MgLa4Co (F-43m) by LAK → density of states within about 0.4 eV of the Fermi energy 0.967 states/eV per atom
BaCu3O4 (Cmmm), In incorporated on the Cu sublattice (site 2 of 2), 1 in 12 by r2SCAN+D4 (remark: doubtful: the moment doesn't fit the electron count, so bands are partly filled on this k-mesh) → theoretical widest band gap in the vicinity of the Fermi level 0.439 eV, theoretical gap between the highest occupied and lowest unoccupied levels 0.000 eV
Sr3Co2O4Cl2 (I4/mmm) by GGA-PBEsol (remark: without LO-TO splitting) → highest optical phonon frequency at Γ 512 cm⁻¹
cubic antiperovskite Ca3GeO (Pm-3m), Zr substituting for Ca, 1 in 21 by r2SCAN+rVV10 (remark: doubtful: it includes the strain energy of another functional's geometry) → substitution energy 1.95 eV